Q: What does r²SCAN on r²SCAN+rVV10 geometries give for a Cl atom (bonded to Si; one of 2 alike) of intact adsorbed SiHCl3 on hydroxylated wurtzite ZnO(0001) surface with 5.6 OH per nm² in bridge sites (coverage 0.92 per nm²) (remark: the slab has an unscreened polarization field; at best metastable, as a reacted form is lower; a bond of the surface opens)?
A: The initial-state Bader charge of Cl (no core hole) is -0.74 e, the Bader charge on core-ionised Cl, counting the hole's positive charge is -0.03 e, the adsorbate Bader electron gain in the core-hole state (overstates charge transfer) is 0.18 and the max–min spread in initial-state Cl 2p3/2 chemical shifts among like atoms is 0.07 eV.

Q: What does r²SCAN on r²SCAN+rVV10 geometries give for a Cl atom (bonded to Si, and to Cu of the surface; one of 2 alike) of intact adsorbed SiCl3 on Cu(111) (clean surface) (coverage 1.14 per nm²)?
A: The initial-state Bader charge of Cl (no core hole) is -0.73 e, the Bader charge on core-ionised Cl, counting the hole's positive charge is -0.08 e and the adsorbate Bader electron gain in the core-hole state (overstates charge transfer) is 0.57.

Q: What does r²SCAN on r²SCAN+rVV10 geometries give for a Cl atom (in CH3Cl2Si; bonded to Si, and to Hf of the surface; one of 2 alike) of reacted SiMeCl3 (split into CH3Cl2Si (on Hf and O) and Cl (on Hf)) on clean (-111) face of HfO2 in the monoclinic phase (coverage 0.76 per nm²) (remark: other products may be lower)?
A: The initial-state Bader charge of Cl (no core hole) is -0.74 e, the Bader charge on core-ionised Cl, counting the hole's positive charge is 0.00 e, the adsorbate Bader electron gain in the core-hole state (overstates charge transfer) is 0.17 and the max–min spread in initial-state Cl 2p3/2 chemical shifts among like atoms is 0.06 eV.

Q: What does r²SCAN on r²SCAN+rVV10 geometries give for a Cl atom (in ClMoO2; bonded to Mo) of reacted MoO2Cl2 (split into ClMoO2 (on O and Zr) and Cl (on Zr)) on clean (001) face of ZrO2 in the monoclinic phase (coverage 0.93 per nm²) (remark: the surface is metastable, as it has a lower form; other products may be lower)?
A: The initial-state Bader charge of Cl (no core hole) is -0.42 e, the Bader charge on core-ionised Cl, counting the hole's positive charge is 0.16 e and the adsorbate Bader electron gain in the core-hole state (overstates charge transfer) is 0.34.

Q: What does r²SCAN on r²SCAN+rVV10 geometries give for a Cl atom (bonded to W, and to Co of the surface) of intact adsorbed WCl5 on Co(0001) (clean surface) (coverage 1.19 per nm²)?
A: The initial-state Bader charge of Cl (no core hole) is -0.53 e, the Bader charge on core-ionised Cl, counting the hole's positive charge is -0.02 e and the adsorbate Bader electron gain in the core-hole state (overstates charge transfer) is 0.72.

Q: What does r²SCAN on r²SCAN+rVV10 geometries give for a Cl atom (bonded to Hf; Cl-Hf 2.32 Å) of intact adsorbed HfCl4 on clean 4H-SiC (11-20) (coverage 0.93 per nm²)?
A: The initial-state Bader charge of Cl (no core hole) is -0.59 e, the Bader charge on core-ionised Cl, counting the hole's positive charge is 0.08 e and the adsorbate Bader electron gain in the core-hole state (overstates charge transfer) is 0.26.

Q: What does r²SCAN on r²SCAN+rVV10 geometries give for a Cl atom (bonded to Al; one of 3 alike) of intact adsorbed AlCl3 on bare α-quartz SiO2(0001), closed by siloxane bridges (coverage 0.70 per nm²)?
A: The initial-state Bader charge of Cl (no core hole) is -0.79 e, the Bader charge on core-ionised Cl, counting the hole's positive charge is 0.04 e, the adsorbate Bader electron gain in the core-hole state (overstates charge transfer) is 0.07 and the max–min spread in initial-state Cl 2p3/2 chemical shifts among like atoms is 0.10 eV.

Q: What does r²SCAN on r²SCAN+rVV10 geometries give for a Cl atom (bonded to Ga; one of 3 alike) of intact adsorbed GaCl3 on OH/H-terminated Si(100)-(2×1) (one of each per dimer, all OH on the same side of the dimer row) (coverage 0.85 per nm²) (remark: the surface is metastable, as it has a lower form)?
A: The initial-state Bader charge of Cl (no core hole) is -0.59 e, the Bader charge on core-ionised Cl, counting the hole's positive charge is 0.10 e, the adsorbate Bader electron gain in the core-hole state (overstates charge transfer) is 0.11 and the max–min spread in initial-state Cl 2p3/2 chemical shifts among like atoms is 0.23 eV.

Task: estimate the r²SCAN on r²SCAN+rVV10 geometries result for a Cl atom (in Cl2HOTi; bonded to Ti; one of 2 alike) of the adsorbed product of the step O-TiCl3* + H2O → O-TiCl2(OH)* + HCl (earlier: TiCl4 binds at O-H and loses Cl as HCl) on anatase TiO2(001) hydroxylated to 4.7 terminal OH groups/nm² (coverage 0.78 per nm²) (remark: the real surface's full reconstruction is left out; the product may have lower forms).
Answer: Bader charge on core-ionised Cl, counting the hole's positive charge 0.09 e